Simulation summary

LAK on r²SCAN geometries gives an O atom (neighbours Ga at 1.86 Å (which has 4 O), In at 2.08 Å (5 O), Zn at 2.24 Å (6 O), In at 2.30 Å (4 O); 3.53 Å from the defect) at an O vacancy holding one H (charge -1; as H on metal; the missing O was bonded to 2 In, 1 Ga and 1 Zn; nearest metals In at 1.9 Å, Ga at 1.9 Å, Zn at 2.0 Å, In at 2.7 Å and Ga at 3.6 Å) in amorphous InGaZnO4 (cooled at 270 K/ps) (remark: such values missed their lab check; a learned potential made the glass; it may ionize in a larger cell; metals trap two of the electrons, and in HSE06 such forms are almost never as stable as charge +1) a ¹⁷O quadrupole coupling C_Q (eQV_zz/h) of -2.87 MHz and a quadrupole asymmetry parameter η of 0.32.